{"formula": "Sr2Pd2Zn3", "sg": "C2/m", "case": "(010) surface, 10.3 Å film", "xc": "DFT-LDA", "work function [eV]": 2.61}
{"formula": "Zr3S5Te", "sg": "P31m", "case": "sheet, 3 layers", "xc": "MGGAC", "ionization potential [eV]": 6.64}